{"formula": "an N vacancy with added H near the interface of Si3N4 on the polar faces of Al0.25Ga0.75N", "case": "1.4 Å into the Al0.25Ga0.75N from interface 1, the metal face, (0001), of Al0.25Ga0.75N against Si3N4", "xc": "TASK", "remark": "one site in one model; shallow levels aren't counted; the passivant doesn't stay bonded at the defect; its depth differs with its charge", "charge state with minimum formation energy at the Al0.25Ga0.75N VBM [e]": 2, "stable charge state at the CBM of Al0.25Ga0.75N [e]": 0.00}
{"formula": "near-interface N vacancy complexed with 2 F atoms for SiO2 on the polar faces of Al0.25Ga0.75N", "case": "1.3 Å into Al0.25Ga0.75N from its metal-face (0001) plane, which forms interface 1 with SiO2", "xc": "HSE06", "remark": "one site in one model; shallow levels aren't counted; includes a wider rearrangement of the stack; the defect moves or rebonds away from this site; its depth differs with its charge", "charge state with minimum formation energy at the Al0.25Ga0.75N VBM [e]": 1, "stable charge state at the CBM of Al0.25Ga0.75N [e]": -1}